Computed values

amorphous HfF₄, reaction Hf(OCH3)3* + F* + CH3OH(g) → Hf(OCH3)4* + HF(g) at a top Hf atom (originally bonded to 6 F), surface unit cell of 1.39 nm² by ωB97M-V//r²SCAN+rVV10 (remark: not checked against measurements; a state may be metastable; one site of one small amorphous model) → energy of reaction for ligand uptake 0.47 eV
Ge dangling bond with two Ge back bonds and one O back bond near the Ge(001)/GeO₂ interface after H addition, distance from interface 1 into the Ge: 0.8 Å by HSE (remark: one site in one model; a lower structure may be missing; not checked against measurements) → E(products) − E(reactants) for passivation by atom exchange with molecular H₂, with εF at germanium midgap -0.60 eV
interstitial H in a non-crystalline In-Ga-Sn mixed oxide (In:Ga:Sn = 1:1:1 by moles of metal), mean value over the sites by DD-PBE0 (remark: a learned potential made the glass; not checked against measurements; some of its traps are shallow in r2SCAN, and may ionise in a larger cell) → (+1/-1) level's depth below the conduction band minimum -0.29 eV, EC − ε(+1/-1) after any downhill hop in each charge state -0.30 eV
boundary diffusion of the substitutional-Mg/Al-site-vacancy pair along the Σ3 (111) symmetric tilt boundary with [11̄0] tilt axis in CsCl-type IrAl by r²SCAN (remark: not checked against measurements) → point-defect segregation energy from bulk IrAl (negative if exothermic) 1.71 eV
interstitial O in amorphous InGaZnO4, mean over sites by HSE06 (relaxed in HSE06) + transition-state theory with r²SCAN prefactors (remark: a learned potential made the glass; not checked against measurements; it may sooner change its charge at most sites; a lower hop is often missed) → log10 ν for the lowest-barrier O–O bond handover to another pair of O, ν in s⁻¹, q = 0, at 100 °C -4.7, log10 ν for the lowest-barrier O–O bond handover to another pair of O, ν in s⁻¹, q = 0, at 250 °C 0.3, log10 ν for the lowest-barrier O–O bond handover to another pair of O, ν in s⁻¹, q = 0, at 400 °C 3.1
fluorinated (0001)-oriented alpha-phase Al₂O₃, fluorine areal density 15.3×10¹⁴ cm⁻², ligand transfer F* + SiCl4 → Cl* + SiFCl3, which hands Cl to a top Al atom (originally bonded to 3 O and 3 F; already with 2 Cl in place of as many F), surface unit cell of 1.37 nm² by rev-vdW-DF2//r²SCAN+rVV10 (remark: r2SCAN+rVV10 missed its lab check on barriers; a higher saddle may lie on the way; a lower path may exist; a surface atom is also pulled from its site) → activation barrier relative to the adsorbed state 2.40 eV, ΔETS (relative to the separated reactants) 2.09 eV, transition-state energy relative to the adsorbed products 0.97 eV, overall barrier height with desorption, max(Ej − Ei) for state j after state i 2.40 eV
hydroxylated monoclinic HfO2(-111), with 2.3 terminal OH and 2.3 bridging OH per nm², after adding 6.1 HF per nm², one impact of a neutral 25 eV Ar atom, normal incidence, aimed 0.1 Å from the highest Hf atom, on a line passing 1.56 Å from an H 0.9 Å above the top and 1.62 Å from an H 0.8 Å above the top, slab at 0 K by PBEsol on r²SCAN geometries (remark: not checked against measurements; a longer run might end differently; one trajectory, not a mean) → reaction energy for initial slab + free projectile → relaxed slab + outgoing species at rest 4.08 eV
zinc-blende SiGe, phosphorus atom occupying a silicon lattice site adjacent to a germanium-site vacancy, ordered compound, not a random alloy, M_tot(q = 0) = 1 μB, M_tot(q = -1) = 0 μB by HISS (remark: the same atoms are lower as another defect; such values missed their lab check) → vertical emission energy for radiative electron capture at charge state 0 0.21 eV, E_opt (vertical), electron photoionization to the conduction band from charge -1 1.00 eV, vertical luminescence energy for valence-band hole capture, initial defect charge -1 0.35 eV, vertical photoionization energy for hole emission from charge state 0 1.14 eV